First-principles data

Task: estimate the optB86b-vdW result for BaNiBr6 (space group R-3m).
Answer: electronic density of states near the Fermi level (within about 0.2 eV) 0.406 states/eV per atom

Q: What does HSE06 hybrid DFT give for Hf2MnPd (space group Fm-3m)?
A: The electronic density of states near the Fermi level (within about 0.2 eV) is 0.843 states/eV per atom, the average Fermi velocity is 3.470 10⁵ m/s, the Hill-averaged shear modulus GH is 68.35 GPa, the isotropic Young's modulus in the Voigt–Reuss–Hill (VRH) scheme is 179.8 GPa, the elastic stiffness coefficient c11 is 251.4 GPa and the elastic stiffness coefficient c12 is 118.2 GPa.

Q: What does TM give for YTaSbO (space group P4/nmm)?
A: The electronic density of states near the Fermi level (within about 0.2 eV) is 0.500 states/eV per atom.

Q: What does HISS give for Na (space group Im-3m) ((111) biaxial strain, ε = -0.75%)?
A: The electronic density of states near the Fermi level (within about 0.2 eV) is 0.413 states/eV per atom and the average Fermi velocity is 12.05 10⁵ m/s.